compound  case  functional  remark  computed band center of the lowest impurity band in the band gap, measured from the valence band maximum [eV]  computed bottom of the lowest dopant-induced band in the gap, with respect to the VBM [eV]  computed top of the lowest impurity-state band in the gap above the valence band maximum [eV]  lowest in-gap IB filling [%]  percentage of the lowest impurity band in the gap residing on Bi [%]  Bi-neighbor fraction of the lowest IB in the gap [%]
GaN (hexagonal, P63mc) with 2.78% Bi occupancy on the N site (1.2×10²¹ cm⁻³)  periodic dopants in the neutral charge state, lattice vectors of the r2SCAN-relaxed undoped host, spin-orbit effects omitted  LAK on r²SCAN geometries  not checked against measurements  1.01  0.76  1.63  100  35  20
GaN (hexagonal, P63mc) with 6.25% Bi occupancy on the N site (2.7×10²¹ cm⁻³)  periodic dopants in the neutral charge state, lattice vectors of the r2SCAN-relaxed undoped host, spin-orbit effects omitted  HSE06 on r²SCAN geometries  not checked against measurements  0.72  0.57  1.01  100  36  29